Computed values

We ran LDA on r2SCAN+rVV10 geometries on the Pt(001)/P4mm-PbTiO3(001)/Pt(001) junction in short circuit (16 cation planes thick, ending in TiO2 below and PbO above, fcc Pt strained to fit the film, abrupt single-domain model) (remark: not checked against measurements; a band edge is near the Fermi level in r2SCAN+rVV10, so carriers may spill into the film; such voltages were far off in lab checks, mostly with the wrong sign) and found that its built-in bias from the top-minus-bottom electron barrier difference at zero electric displacement is 0.56 V.

We ran PBEsol on r2SCAN+rVV10 geometries on the Pt(111)/wz-Al0.67Sc0.33N(0001)/Pt(111) heterostructure under short-circuit conditions (8 cation planes thick, ordered alloy with zigzag chains of the rarer cation, fcc Pt strained to fit the film, abrupt single-domain model, with 1/3 N added for each outermost cation at its top interface) (remark: not checked against measurements; such voltages were far off in lab checks, mostly with the wrong sign) and found that its built-in bias from the top-minus-bottom electron barrier difference at zero electric displacement is 0.22 V.

We ran LDA on r2SCAN+rVV10 geometries on a polar Pca2_1 Hf0.5Zr0.5O2(001) slab between the (110) faces of two tungsten electrodes shorted together (8 cation planes thick, ordered alloy, bcc W strained to fit the film, abrupt single-domain model, polarization counted from cubic fluorite, with 1 O added for each outermost cation at its top interface) (remark: not checked against measurements; such voltages were far off in lab checks, mostly with the wrong sign) and found that its built-in bias from the top-minus-bottom electron barrier difference at zero electric displacement is 0.08 V.

We ran r2SCAN+rVV10 on a polar Pca2_1 Hf0.5Zr0.5O2(111) slab between the (0001) faces of two ruthenium electrodes shorted together (6 cation planes thick, ordered alloy, hcp Ru strained to fit the film, abrupt single-domain model, polarization counted from cubic fluorite, with 1 O removed for each outermost cation at its top interface) (remark: not checked against measurements; such voltages were far off in lab checks, mostly with the wrong sign) and found that its built-in bias from the top-minus-bottom electron barrier difference at zero electric displacement is -0.35 V.

We ran TASK on r2SCAN+rVV10 geometries on a shorted capacitor of polar (Pca21) Hf0.5Zr0.5O2 (001) between Mo(110) electrodes (8 cation planes thick, ordered alloy, bcc Mo strained to fit the film, abrupt single-domain model, polarization counted from cubic fluorite, with 1 O added for each outermost cation at its top interface) (remark: not checked against measurements; such voltages were far off in lab checks, mostly with the wrong sign) and found that its built-in bias from the top-minus-bottom electron barrier difference at zero electric displacement is 0.35 V.

When a shorted capacitor of polar (Pca21) Hf0.5Zr0.5O2 (001) between Ti-ended TiN(111) electrodes (8 cation planes thick, ordered alloy, rock-salt TiN strained to fit the film, abrupt single-domain model, polarization counted from cubic fluorite, with 1/2 F added for each outermost cation at its top interface) is calculated with r2SCAN+rVV10 (remark: not checked against measurements; sensitive to spin; such voltages were far off in lab checks, mostly with the wrong sign), the built-in bias from the top-minus-bottom electron barrier difference at zero electric displacement is -0.09 V.

When a shorted capacitor of wurtzite Al0.67Sc0.33N (0001) on Pt(111) and under Ti-ended TiN(111) (8 cation planes thick, ordered alloy with zigzag chains of the rarer cation, fcc Pt and rock-salt TiN strained to fit the film, abrupt single-domain model) is calculated with r2SCAN+rVV10 (remark: not checked against measurements; the top electrode is strained by up to 5.6%; such voltages were far off in lab checks, mostly with the wrong sign), the built-in bias from the top-minus-bottom electron barrier difference at zero electric displacement is -0.80 V.

When a (001)-oriented SrRuO3/P4mm-BaTiO3/SrRuO3 heterostructure with RuO2-terminated electrodes under short-circuit boundary conditions (17 cation planes thick, ending in BaO, cubic perovskite SrRuO3 strained to fit the film, abrupt single-domain model, with Ca in place of all the outermost cations at its top interface) is calculated with LDA on r2SCAN+rVV10 geometries (remark: not checked against measurements; sensitive to spin; a band edge may be pinned at the Fermi level; a band edge is near the Fermi level in r2SCAN+rVV10, so carriers may spill into the film; such voltages were far off in lab checks, mostly with the wrong sign), the built-in bias from the top-minus-bottom electron barrier difference at zero electric displacement is 0.05 V.